We ran r²SCAN on the Pd impurity at the Mo(110)/bcc-Ta(110) coincidence-site-lattice interface (ground-state site, 1 solute atom / 0.63 nm², 9:8 surface-cell match, in-plane rotation 19.5°, strain in Ta 1.1% and 1.1%) (remark: an idealized interface, with no sites tried inside the Ta; an atom of the conductor has entered the other material) and found that its minimum Pd-Ta distance from the solute is 2.67 Å, its minimum Pd-Mo distance from the solute is 2.72 Å, its Bader partial charge of the Pd impurity atom is -1.27 e and its Voronoi cell volume of the Pd solute is 16.7 Å3.